Calculated properties

Within SevenNet-l3i5 (machine-learned potential), tetragonal Ba₃Ti₂O₆ in I4/mmm, No. 139 is found to have a Voigt–Reuss–Hill shear modulus of 49.89 GPa, a Hill Young's modulus E_H of 127.4 GPa, an elastic stiffness c11 of 175.9 GPa, an elastic stiffness c12 of 85.49 GPa, an elastic stiffness c13 of 54.33 GPa and an elastic stiffness c33 of 132.7 GPa.
Within DFT-PBEsol, trigonal CrTi₂MoN₄ in P3m1, No. 156 is found to have a Voigt–Reuss–Hill shear modulus of 207.2 GPa, a Hill Young's modulus E_H of 512.9 GPa, an elastic stiffness c11 of 546.7 GPa, an elastic stiffness c12 of 178.4 GPa, an elastic stiffness c13 of 191.1 GPa and an elastic stiffness c33 of 755.8 GPa.
Ti6PtTe2 in P-62m was studied in PET-MAD-S 1.6 (machine-learned potential), where its Voigt–Reuss–Hill shear modulus equals 53.08 GPa, its Hill Young's modulus E_H equals 140.0 GPa, its elastic stiffness c11 equals 205.2 GPa, its elastic stiffness c12 equals 98.35 GPa, its elastic stiffness c13 equals 98.17 GPa and its elastic stiffness c33 equals 166.1 GPa.
TiSiSb in P4/nmm was studied in PET-OMAD-S (machine-learned potential), where its Voigt–Reuss–Hill shear modulus equals 83.54 GPa, its Hill Young's modulus E_H equals 201.2 GPa, its elastic stiffness c11 equals 187.0 GPa, its elastic stiffness c12 equals 92.19 GPa, its elastic stiffness c13 equals 64.67 GPa and its elastic stiffness c33 equals 202.3 GPa.
Within PET-MAD-S 1.6 (machine-learned potential), Pb3Sn2S2Se3 in R3m is found to have a Voigt–Reuss–Hill shear modulus of 24.75 GPa, a Hill Young's modulus E_H of 63.92 GPa, an elastic stiffness c11 of 82.72 GPa, an elastic stiffness c12 of 29.81 GPa, an elastic stiffness c13 of 40.85 GPa and an elastic stiffness c33 of 70.65 GPa.
Within PET-OMat-S (machine-learned potential), tetragonal FeAlO₄ in I4₁md, No. 109 (remark: not the ground state) is found to have a Voigt–Reuss–Hill shear modulus of 54.88 GPa, a Hill Young's modulus E_H of 145.8 GPa, an elastic stiffness c11 of 257.1 GPa, an elastic stiffness c12 of 41.08 GPa, an elastic stiffness c13 of 93.78 GPa and an elastic stiffness c33 of 331.3 GPa.
Within PET-OMat-S (machine-learned potential), monoclinic RuRhCo₂Ni in Cm, No. 8 is found to have a Voigt–Reuss–Hill shear modulus of 104.4 GPa, a Hill Young's modulus E_H of 259.2 GPa, a highest Γ-point phonon frequency of the simulation cell of 245.1 cm-1, an energy relative to the composition-weighted average of RuRhCo₃ and RuRhNi₃ in their Cm forms of 8.580 meV per atom, a Poisson's ratio (Voigt–Reuss–Hill average) of 0.241 and a v_L (polycrystal) of 5.407 km/s.
cubic Ti₆CSb₂ in Fm3̄m, No. 225 was studied in PET-OMat-S (machine-learned potential), where its Voigt–Reuss–Hill shear modulus equals 36.00 GPa, its Hill Young's modulus E_H equals 98.74 GPa, its elastic stiffness c11 equals 194.5 GPa, its elastic stiffness c12 equals 69.14 GPa, its elastic stiffness c13 equals 122.1 GPa and its elastic stiffness c33 equals 136.2 GPa.
Within DFT-PBEsol, BaAlGaSe4 in Ama2 is found to have a Voigt–Reuss–Hill shear modulus of 16.76 GPa, a Hill Young's modulus E_H of 42.48 GPa, a highest Γ-point phonon frequency of the simulation cell of 386.2 cm-1, an energy relative to the composition-weighted average of BaGa₂Se₄ and BaAl₂Se₄ in their Cccm forms of 1.292 meV per atom, a Poisson's ratio (Voigt–Reuss–Hill average) of 0.267 and a v_L (polycrystal) of 3.377 km/s.
Within PET-OMAD-S (machine-learned potential), monoclinic Ba₂Mg₂BiSbH₂ in P2₁/m, No. 11 is found to have a Voigt–Reuss–Hill shear modulus of 21.99 GPa, a Hill Young's modulus E_H of 53.50 GPa, a Poisson's ratio (Voigt–Reuss–Hill average) of 0.217, a v_L (polycrystal) of 3.329 km/s, a polycrystalline shear wave velocity of 2.002 km/s and a Debye temperature from elastic wave velocities of 226.0 K.
monoclinic CaLaAgTe₃ in P2₁/m, No. 11 was studied in DFT-PBEsol, where its Voigt–Reuss–Hill shear modulus equals 21.73 GPa, its Hill Young's modulus E_H equals 55.17 GPa, its Poisson's ratio (Voigt–Reuss–Hill average) equals 0.269, its v_L (polycrystal) equals 3.350 km/s, its polycrystalline shear wave velocity equals 1.882 km/s and its Debye temperature from elastic wave velocities equals 200.2 K.
Within MACE-MPA-0 (machine-learned potential), MnNi3Te3Se in R3m is found to have a Voigt–Reuss–Hill shear modulus of 19.37 GPa, a Hill Young's modulus E_H of 50.06 GPa, a highest Γ-point phonon frequency of the simulation cell of 271.4 cm-1, an energy relative to the composition-weighted average of MnNi₃Se₄ and MnNi₃Te₄ in their P4̄3m forms of 2.004 meV per atom, a Poisson's ratio (Voigt–Reuss–Hill average) of 0.292 and a v_L (polycrystal) of 3.175 km/s.
Within PET-MAD-S 1.6 (machine-learned potential), NaAlSe2 in C2/m is found to have a Voigt–Reuss–Hill shear modulus of 7.14 GPa, a Hill Young's modulus E_H of 19.13 GPa, a Poisson's ratio (Voigt–Reuss–Hill average) of 0.339, a v_L (polycrystal) of 3.232 km/s, a polycrystalline shear wave velocity of 1.596 km/s and a Debye temperature from elastic wave velocities of 170.2 K.
monoclinic ordered Sc₀.₇₅In₀.₁₂₅Ga₀.₁₂₅N in C2, No. 5 was studied in PET-MAD-S 1.6 (machine-learned potential), where its Voigt–Reuss–Hill shear modulus equals 132.3 GPa, its Hill Young's modulus E_H equals 324.5 GPa, its highest Γ-point phonon frequency of the simulation cell equals 646.9 cm-1, its energy relative to the composition-weighted average of Sc₃InN₄ and Sc₃GaN₄ in their C2/c forms equals 7.296 meV per atom, its Poisson's ratio (Voigt–Reuss–Hill average) equals 0.226 and its v_L (polycrystal) equals 8.470 km/s.
Within DFT-PBEsol, HgTl2SnI4 in C2/m is found to have a Voigt–Reuss–Hill shear modulus of 7.29 GPa, a Hill Young's modulus E_H of 19.17 GPa and a Poisson's ratio (Voigt–Reuss–Hill average) of 0.314.
Within EAM (force field), tetragonal WMo₆ in I4/mmm, No. 139 is found to have a Voigt–Reuss–Hill shear modulus of 127.5 GPa, a Hill Young's modulus E_H of 331.4 GPa, an elastic stiffness c11 of 465.9 GPa, an elastic stiffness c12 of 181.1 GPa, an elastic stiffness c13 of 181.3 GPa and an elastic stiffness c33 of 466.1 GPa.
Within PET-OMat-S (machine-learned potential), monoclinic In₃AlGa₂N₅As in Cm, No. 8 is found to have a Voigt–Reuss–Hill shear modulus of 49.18 GPa, a Hill Young's modulus E_H of 128.5 GPa, a highest Γ-point phonon frequency of the simulation cell of 608.0 cm-1, an energy relative to the composition-weighted average of In₃Ga₃N₅As and In₃Al₃N₅As in their Cm forms of -3.710 meV per atom, a Poisson's ratio (Voigt–Reuss–Hill average) of 0.306 and a H_V (empirical estimate) of 7.427 GPa.
tetragonal Ta₅W₄Cu in P4/mmm, No. 123 was studied in PET-OMAD-S (machine-learned potential), where its Voigt–Reuss–Hill shear modulus equals 64.66 GPa, its Hill Young's modulus E_H equals 176.6 GPa, its elastic stiffness c11 equals 301.2 GPa, its elastic stiffness c12 equals 189.1 GPa, its elastic stiffness c13 equals 170.7 GPa and its elastic stiffness c33 equals 302.8 GPa.
Within PET-OMat-S (machine-learned potential), tetragonal SrPd₄Si₄ in I4/m, No. 87 is found to have a Voigt–Reuss–Hill shear modulus of 23.23 GPa, a Hill Young's modulus E_H of 64.88 GPa, an elastic stiffness c11 of 131.2 GPa, an elastic stiffness c12 of 104.2 GPa, an elastic stiffness c13 of 59.05 GPa and an elastic stiffness c33 of 241.1 GPa.
Within SevenNet-0 (machine-learned potential), orthorhombic ordered Sn₄As₃Se₀.₅S₀.₅ in Immm, No. 71 is found to have a Voigt–Reuss–Hill shear modulus of 27.26 GPa, a Hill Young's modulus E_H of 68.67 GPa, a highest Γ-point phonon frequency of the simulation cell of 138.4 cm-1, an energy relative to the composition-weighted average of Sn₄As₃S and Sn₄As₃Se in their Cmmm forms of 0.787 meV per atom, a Poisson's ratio (Voigt–Reuss–Hill average) of 0.259 and a v_L (polycrystal) of 3.648 km/s.
monoclinic ordered Cd₀.₆Zn₀.₄Te₀.₈Se₀.₂ in Cm, No. 8 was studied in Stillinger-Weber (force field), where its Voigt–Reuss–Hill shear modulus equals 22.74 GPa, its Hill Young's modulus E_H equals 59.47 GPa, its highest Γ-point phonon frequency of the simulation cell equals 296.5 cm-1, its energy relative to the composition-weighted average of Cd₃Zn₂Se₅ and Cd₃Zn₂Te₅ in their Cm forms equals 20.79 meV per atom, its Poisson's ratio (Voigt–Reuss–Hill average) equals 0.307 and its v_L (polycrystal) equals 3.758 km/s.
Within SevenNet-l3i5 (machine-learned potential), Hf2TiGe2 in P4/mbm is found to have a Voigt–Reuss–Hill shear modulus of 51.90 GPa, a Hill Young's modulus E_H of 137.7 GPa, an elastic stiffness c11 of 194.6 GPa, an elastic stiffness c12 of 103.0 GPa, an elastic stiffness c13 of 102.4 GPa and an elastic stiffness c33 of 186.5 GPa.
monoclinic Co₅Pt₂ in C2/m, No. 12 was studied in EAM (force field), where its Voigt–Reuss–Hill shear modulus equals 54.35 GPa, its Hill Young's modulus E_H equals 149.5 GPa, its Poisson's ratio (Voigt–Reuss–Hill average) equals 0.376, its v_L (polycrystal) equals 4.490 km/s, its polycrystalline shear wave velocity equals 2.004 km/s and its Debye temperature from elastic wave velocities equals 294.0 K.
Mg2SiGeO6 in Cm was studied in MACE-MPA-0 (machine-learned potential) (remark: doubtful: it relaxed to a cell whose proportions differ from the given one's by over 8%), where its Voigt–Reuss–Hill shear modulus equals 39.25 GPa, its Hill Young's modulus E_H equals 98.88 GPa, its highest Γ-point phonon frequency of the simulation cell equals 972.3 cm-1, its Poisson's ratio (Voigt–Reuss–Hill average) equals 0.260, its v_L (polycrystal) equals 5.844 km/s and its polycrystalline shear wave velocity equals 3.330 km/s.
Ti4Sb4Te3Se in C2 was studied in PET-MAD-S 1.6 (machine-learned potential), where its Voigt–Reuss–Hill shear modulus equals 39.51 GPa, its Hill Young's modulus E_H equals 100.5 GPa, its highest Γ-point phonon frequency of the simulation cell equals 275.5 cm-1, its energy relative to the composition-weighted average of TiSbTe and TiSbSe in their Immm forms equals 8.947 meV per atom, its Poisson's ratio (Voigt–Reuss–Hill average) equals 0.272 and its v_L (polycrystal) equals 4.289 km/s.
Within SevenNet-0 (machine-learned potential), rhombohedral NiCuSn₆ in R3̄, No. 148 is found to have a Voigt–Reuss–Hill shear modulus of 3.66 GPa, a Hill Young's modulus E_H of 10.75 GPa, an elastic stiffness c11 of 72.76 GPa, an elastic stiffness c12 of 57.81 GPa, an elastic stiffness c13 of 51.34 GPa and an elastic stiffness c33 of 62.69 GPa.
tetragonal SrCaGe in P4/nmm, No. 129 was studied in DFT-PBEsol, where its Voigt–Reuss–Hill shear modulus equals 19.60 GPa, its Hill Young's modulus E_H equals 49.12 GPa, its elastic stiffness c11 equals 65.59 GPa, its elastic stiffness c12 equals 4.10 GPa, its elastic stiffness c13 equals 25.33 GPa and its elastic stiffness c33 equals 61.04 GPa.
tetragonal AgIn₄ in I4/mmm, No. 139 was studied in MACE-MPA-0 (machine-learned potential), where its Voigt–Reuss–Hill shear modulus equals 5.40 GPa, its Hill Young's modulus E_H equals 15.47 GPa, its elastic stiffness c11 equals 50.06 GPa, its elastic stiffness c12 equals 33.50 GPa, its elastic stiffness c13 equals 33.98 GPa and its elastic stiffness c33 equals 44.87 GPa.
SrLa2P in R3m was studied in MACE-MPA-0 (machine-learned potential), where its Voigt–Reuss–Hill shear modulus equals 10.63 GPa, its Hill Young's modulus E_H equals 28.29 GPa, its elastic stiffness c11 equals 50.44 GPa, its elastic stiffness c12 equals 15.58 GPa, its elastic stiffness c13 equals 19.52 GPa and its elastic stiffness c33 equals 41.68 GPa.
tetragonal Nb₈In in I4/mmm, No. 139 was studied in PET-OMAD-S (machine-learned potential), where its Voigt–Reuss–Hill shear modulus equals 25.01 GPa, its Hill Young's modulus E_H equals 70.88 GPa, its elastic stiffness c11 equals 165.2 GPa, its elastic stiffness c12 equals 135.5 GPa, its elastic stiffness c13 equals 121.1 GPa and its elastic stiffness c33 equals 196.7 GPa.
tetragonal ordered W₂.₅Mo₀.₅Ni in P4̄m2, No. 115 was studied in PET-OMat-S (machine-learned potential), where its Voigt–Reuss–Hill shear modulus equals 107.5 GPa, its Hill Young's modulus E_H equals 284.5 GPa, its elastic stiffness c11 equals 520.0 GPa, its elastic stiffness c12 equals 136.6 GPa, its elastic stiffness c13 equals 149.6 GPa and its elastic stiffness c33 equals 502.6 GPa.
monoclinic ordered Cd₀.₄Hg₀.₂Zn₀.₄S in Cm, No. 8 was studied in SevenNet-0 (machine-learned potential), where its Voigt–Reuss–Hill shear modulus equals 18.79 GPa, its Hill Young's modulus E_H equals 50.75 GPa, its Poisson's ratio (Voigt–Reuss–Hill average) equals 0.350, its v_L (polycrystal) equals 4.043 km/s, its polycrystalline shear wave velocity equals 1.941 km/s and its Debye temperature from elastic wave velocities equals 225.7 K.